Calculated properties

r2SCAN+rVV10 gives 2H-MoTe2 (P63/mmc) with S on 2.08% of the Te sites (5.4×10²⁰ cm⁻³) (bulk layered crystal, periodic array of neutral dopants, at the undoped r2SCAN+rVV10 lattice, site symmetry 3m) (remark: not checked against measurements) an average bond length around S of 2.417 Å, a S off-center displacement of 0.39 Å and a mean bond distance between the atom to be replaced and its first neighbours in the perfect host crystal of 2.722 Å.